1. trigonal Si$_{5}$C (P$\bar{3}$m1, No. 164), neutral Si-site vacancy (site 2 of 5), 36-atom cell, Si-rich: PBEsol formation energy E$_{f}$ 1.5 eV
2. Ru2Al3 (I4/mmm), Ag substituting for Al (next to 6 Al and 8 Ru), 1 in 15: r²SCAN ΔE$_{sub}$ 3.1 eV
3. tetragonal CuPt$_{4}$ (I4/m, No. 87), (110) face, 4.3 Å film: PBEsol vacuum work function 5.7 eV
4. orthorhombic NiMg$_{2}$S$_{2}$O$_{2}$ (Cmmm, No. 65): PET-OMat-S (machine-learned potential) isotropic shear modulus μ (Hill approximation) 50.63 GPa, isotropic Young's modulus in the Voigt–Reuss–Hill (VRH) scheme 127.8 GPa, max. Γ phonon freq. (computed cell) 648.8 1/cm, Poisson's ratio ν$_{H}$ in the Hill approximation 0.262, aggregate compressional wave velocity V$_{P}$ 6.711 km s⁻¹, S-wave velocity of the polycrystalline material 3.809 km s⁻¹
5. tetragonal GaPd$_{2}$SrSi (P4/nmm, No. 129): PBEsol atomic volume 19 A^3/atom
6. Cd2Mg3HgZn2S8 (C2): PET-OMAD-S (machine-learned potential) bulk elastic modulus 62 GPa
7. monoclinic Sr$_{5}$N$_{2}$S$_{2}$ (C2/m, No. 12): HSE06 atomic volume 25 A^3/atom
8. monoclinic PoHgSe$_{2}$ (C2/m, No. 12), nanosheet, 3 layers: HSEsol conduction band minimum below the vacuum level 4.3 eV
9. Mg2Hf2Pt3 (R-3m), Zr substituting for Hf, 1 in 8: r2SCAN+D3(BJ)-ATM electronic DOS in a window of about ±0.4 eV centered on the Fermi energy 0.420 states/eV per atom
10. rhombohedral AgMgCl$_{3}$ (R$\bar{3}$, No. 148), (11$\bar{2}$0) face, 13.0 Å film: HSE06 conduction band minimum below the vacuum level 3.5 eV
11. ZrPdAs (P63/mmc), neutral Zr vacancy (site 2 of 2), 36-atom cell: rMS-RPBEl calculated HOMO-LUMO gap 0.000 eV
12. tetragonal Ga$_{2}$Nb$_{2}$Hf (P4/mbm, No. 127): PBEsol electronic DOS in a window of about ±0.2 eV centered on the Fermi energy 0.632 states/eV per atom, isotropic shear modulus μ (Hill approximation) 106.3 GPa, isotropic Young's modulus in the Voigt–Reuss–Hill (VRH) scheme 262.1 GPa, C11 304.9 GPa, C12 79.82 GPa, C13 110.7 GPa
13. tetragonal CuPd$_{5}$Mg$_{4}$ (P4/mmm, No. 123): MACE-MPA-0 (machine-learned potential) (remark: doubtful: the cell is unstable against strain in DFT) isotropic shear modulus μ (Hill approximation) 35.45 GPa, isotropic Young's modulus in the Voigt–Reuss–Hill (VRH) scheme 94.77 GPa, C11 116.5 GPa, C12 87.70 GPa, C13 86.05 GPa, C33 117.6 GPa
14. triclinic InLu$_{3}$S$_{2}$O$_{4}$ (P1, No. 1): MACE-MPA-0 (machine-learned potential) (remark: doubtful: the cell and its end members may not have kept one structure) ΔH$_{mix}$ relative to Lu$_{3}$InO$_{6}$ (R$\bar{3}$) and Lu$_{3}$InS$_{6}$ (R$\bar{3}$) 120.8 meV atom⁻¹
15. orthorhombic RuTiSr$_{4}$O$_{8}$ (Cmmm, No. 65): HSE06 (remark: doubtful) calculated bandgap 1.4 eV
16. orthorhombic PtSi (Pnma), Fe substituting for Pt, 1 in 16: WC electronic DOS in a window of about ±0.4 eV centered on the Fermi energy 0.262 states/eV per atom
17. orthorhombic ZnCd$_{4}$S$_{5}$ (Imm2, No. 44), (100) face, 4.0 Å film: SG4 (remark: doubtful: it includes the strain energy of another functional's geometry) E$_{surf}$ 0.3 J/m2
18. Ta3V3SiGe2 (P-62m): BLYP calculated bandgap 0.0 eV
19. WO3 (P-421m), Bi substituting for W, 25% Bi: PBEsol (remark: doubtful) total spin moment m$_{s}$ of the cell 0.245 μB, largest atomic spin magnetic moment 0.050 μB
20. CaCu2Al (P63/mmc), (10-10) surface, 3.6 Å film: PBEsol vacuum work function 3.1 eV
21. NiSbAs (Pmn21), neutral Sb-on-Ni antisite, 24-atom cell, from the pure elements: PBEsol formation energy E$_{f}$ 2.4 eV
22. tetragonal Ga$_{2}$PtRhCa (P4/nmm, No. 129), (100) face, 8.5 Å film: r²SCAN electronic DOS in a window of about ±0.2 eV centered on the Fermi energy 0.390 states/eV per atom
23. monoclinic Sb$_{4}$SeTe$_{5}$ (Cm, No. 8), Br dopant on a Te site (site 3 of 5), 1 in 15: HSE06+D3(BJ) calculated HOMO-LUMO gap 0.000 eV
24. tetragonal Zn$_{2}$Pd$_{12}$NbTa (I4/mmm, No. 139): SOGGA calculated bandgap 0.0 eV
25. trigonal Cu$_{2}$MgCaP$_{2}$ (P$\bar{3}$m1, No. 164): PBEsol atomic volume 16 A^3/atom
26. monoclinic Ag$_{2}$Pd$_{5}$ (C2/c, No. 15): HISS electronic DOS in a window of about ±0.4 eV centered on the Fermi energy 0.674 states/eV per atom
27. orthorhombic Rh$_{5}$Ti (Cmmm, No. 65), (100) face, 5.7 Å film: HSE06 calculated bandgap 0.0 eV
28. tetragonal TaZr$_{2}$Ge$_{2}$ (P4/mbm, No. 127), (100) face, 10.4 Å film: N12 (remark: doubtful: it includes the strain energy of another functional's geometry) E$_{surf}$ 2.7 J/m2
29. Mg3ZnSi2O8 (P-3m1), In substituting for Si, 1 in 6: SevenNet-0 (machine-learned potential) ΔE$_{sub}$ 5.7 eV
30. monoclinic ZnMg$_{3}$O$_{4}$ (Cm, No. 8), (010) face, 8.2 Å film: r²SCAN conduction band minimum below the vacuum level 2.6 eV
31. L12 Al$_{3}$Ti (Pm$\bar{3}$m, No. 221), (111) face, 11.4 Å film: BLYP electronic DOS in a window of about ±0.2 eV centered on the Fermi energy 0.380 states/eV per atom
32. r-Al$_{2}$Ti, Ge dopant on an Al site (next to 6 Al and 6 Ti), 1 in 16: r²SCAN electronic DOS in a window of about ±0.4 eV centered on the Fermi energy 0.438 states/eV per atom